1. PtRu$_{3}$ (space group P$\bar{6}$m2, hexagonal): r²SCAN formation energy 0.00 eV per atom
2. InLiMg$_{14}$S$_{14}$Se$_{2}$ (space group P4/mmm, tetragonal): HSE formation energy -1.48 eV per atom
3. Na$_{3}$As (sodium arsenide) (space group Fm$\bar{3}$m, cubic): r²SCAN+rVV10 formation energy -0.51 eV per atom; vs measured: Na3As (P63/mmc): formation enthalpy -217.7 kJ/mol
4. PtW$_{2}$ (space group P4/nmm, tetragonal): LDA formation energy -0.04 eV per atom
5. O$_{20}$SiV$_{7}$ (space group P1, triclinic): r²SCANh formation energy -2.41 eV per atom
6. Ca$_{3}$NaO$_{6}$Sb (space group R$\bar{3}$c, rhombohedral): r²SCAN formation energy -2.61 eV per atom
7. NiAs-type titanium arsenide: r²SCAN formation energy -1.05 eV per atom
8. Cs$_{8}$O$_{35}$TeTi$_{12}$Zr$_{4}$ (space group P1, triclinic): r²SCAN formation energy -3.08 eV per atom
9. LaPd$_{2}$ (space group P4/nmm, tetragonal): r²SCAN formation energy -0.77 eV per atom
10. CuGeNi$_{6}$ (space group Fm$\bar{3}$m, cubic): r²SCAN formation energy -0.09 eV per atom
11. B$_{36}$N$_{36}$Ni (space group P3m1, trigonal): r²SCAN+rVV10 formation energy -1.34 eV per atom
12. Ta3B2C2 (space group P63/mmc): r²SCAN formation energy -0.69 eV per atom
13. Cu$_{5}$Pb$_{2}$Sn$_{4}$ (space group P$\bar{3}$m1, trigonal): r²SCAN+rVV10 formation energy 0.05 eV per atom
14. In$_{5}$O$_{18}$Sc$_{3}$Sn$_{2}$Zn$_{2}$ (space group P$\bar{1}$, triclinic): r²SCAN formation energy -2.27 eV per atom
15. EuMg$_{8}$O$_{16}$Sr$_{7}$ (space group Pm, monoclinic): r²SCAN0 formation energy -2.89 eV per atom
16. AsCeNZn (space group P4/nmm, tetragonal): r²SCAN+rVV10 formation energy -1.17 eV per atom